Relaxed structures from a DFT study of the aqueous cleavage of the Si-N bond of Si(OH)3-NHSiH3 (a cluster model of silicon nitride) by OH⁻; 2 further explicit waters

They can include metastable forms and fragments. Learned potentials proposed many of the starting structures.

The reactants' complex (12 H, 1 N, 6 O and 2 Si atoms, charge -1, singlet), relaxed in B3LYP-D4 in a continuum of water:
21
pbc="F F F"
O -1.593 1.106 -1.463
Si -1.065 0.854 0.089
O 0.49 1.119 0.308
O -2.079 1.911 0.888
N -1.412 -0.767 0.596
Si -0.271 -1.953 1.108
O 1.501 1.32 2.725
O 2.126 0.258 -1.514
O 0.066 -0.242 -3.223
H -1.079 0.616 -2.147
H 1.104 1.229 1.803
H -2.026 1.893 1.854
H -2.381 -1.081 0.535
H -1.01 -3.213 1.384
H 0.455 -1.563 2.347
H 0.768 -2.241 0.083
H 1.445 0.429 3.1
H 1.517 0.621 -0.783
H 2.657 1.013 -1.807
H -0.095 -1.198 -3.213
H 0.882 -0.113 -2.67

The products' complex (12 H, 1 N, 6 O and 2 Si atoms, charge -1, singlet), relaxed in B3LYP-D4 in a continuum of water:
21
pbc="F F F"
O 0.047 1.395 -1.592
Si 0.559 -0.152 -1.848
O 0.687 -0.154 -3.51
O -0.353 -1.293 -1.239
N -0.893 1.697 1.012
Si 0.325 1.309 2.19
O 2.097 -0.329 -1.217
O 0.534 -2.876 0.674
O -2.493 -0.754 0.198
H -0.265 1.58 -0.663
H 0.982 -0.985 -3.91
H -1.679 -0.96 -0.359
H -1.337 2.613 1.106
H 0.846 -0.04 1.868
H -0.157 1.296 3.6
H 1.413 2.312 2.09
H 2.751 0.325 -1.505
H 0.82 -2.281 1.383
H 0.224 -2.259 -0.058
H -1.62 0.98 0.883
H -2.488 -1.424 0.898

An intermediate (12 H, 1 N, 6 O and 2 Si atoms, charge -1, singlet), relaxed in B3LYP-D4 in a continuum of water:
21
pbc="F F F"
O -2.314 -0.289 1.45
Si -0.971 -0.366 0.402
O -0.743 -2.075 0.842
O -1.25 -0.847 -1.218
N 0.639 0.02 0.952
Si 1.793 -1.108 1.54
O -1.194 1.344 -0.099
O 0.551 0.26 -3.021
O 0.719 2.622 -1.457
H -2.675 0.606 1.518
H -1.056 -2.283 1.732
H -1.26 -1.812 -1.297
H 0.96 0.981 0.855
H 3.026 -0.328 1.862
H 2.204 -2.156 0.566
H 1.4 -1.806 2.794
H -1.988 1.481 -0.634
H -0.097 -0.169 -2.415
H 0.732 1.116 -2.577
H 1.507 2.644 -0.894
H 0.019 2.168 -0.904

An intermediate (12 H, 1 N, 6 O and 2 Si atoms, charge -1, singlet), relaxed in B3LYP-D4 in a continuum of water:
21
pbc="F F F"
O 0.644 1.472 1.169
Si -0.756 0.622 0.934
O -1.303 0.498 -0.663
O -1.829 1.897 1.409
N 0.379 -1.033 0.429
Si -0.358 -2.255 -0.633
O -1.382 -0.415 2.1
O 0.899 1.105 -2.455
O 2.482 0.566 -0.411
H 1.455 1.166 0.634
H -2.037 1.099 -0.858
H -1.557 2.77 1.096
H 0.657 -1.454 1.321
H -1.783 -2.436 -0.29
H -0.188 -1.839 -2.039
H 0.347 -3.545 -0.422
H -2.051 0.018 2.65
H 0.072 0.913 -1.972
H 1.603 0.929 -1.761
H 3.437 0.574 -0.257
H 1.269 -0.654 0.022
